Calculated properties

Task: estimate the transition-state theory on rev-vdW-DF2//r2SCAN+rVV10 result for the reaction O-H* + Ru(PhEt)(Et-chd) → O-Ru(Et-chd)(PhEt·H)* (Ru(PhEt)(Et-chd) = (1-ethyl-1,4-cyclohexadiene)(ethylbenzene)ruthenium) on a-SiO2 (4.1 OH/nm²) (1.45 nm² surface unit cell, gas-phase pressure of 10 Pa) (remark: this method missed its lab check on sticking probabilities; a lower path may exist; an approximate top, which may be no true saddle; one patch of a glass that a learned potential made; the adsorbed and transition states count from slightly different forms of the surface; the slab has a lower form; with estimated vibrations).
Answer: log10(k/s⁻¹) from the adsorbed state at 250 °C 1.4

Task: estimate the transition-state theory on rev-vdW-DF2//r2SCAN+rVV10 result for the reaction SiH2I2 → SiH2I* + I* on amorphous Si3N4 with 4.3×10¹⁴ cm⁻² NH2 and 4.3×10¹⁴ cm⁻² NH (1.16 nm² surface unit cell, gas-phase pressure of 10 Pa) (remark: this method missed its lab check on sticking probabilities; its edge-sharing tetrahedra may be unusually reactive; one patch of a glass that a learned potential made; the adsorbed molecule has a nearly broken bond; the slab has a lower form; with estimated vibrations).
Answer: log10(k/s⁻¹) from the adsorbed state at 250 °C 3.1